Computed values

bare Ir(111) slab, F atom (bonded to C; one of 6 alike) of intact adsorbed hexafluorobutadiene, 0.98 nm⁻² coverage
functional: r²SCAN ΔSCF on r²SCAN+rVV10 geometries
remark: not checked against measurements
F 1s BE shift (adsorbate-free surface's work function added, ref. C-bound F in C₄F₆ gas, 1.31 Å from its non-H neighbor): -4.06 eV
initial-state part of the F 1s shift (relative to F bonded to C in gaseous C4F6, 1.31 Å from its heavy neighbour, after adding the adsorbate-free surface's work function): -1.42 eV
final-state (screening) part of the F 1s shift (relative to F bonded to C in gaseous C4F6, 1.31 Å from its heavy neighbour, after adding the adsorbate-free surface's work function): -2.64 eV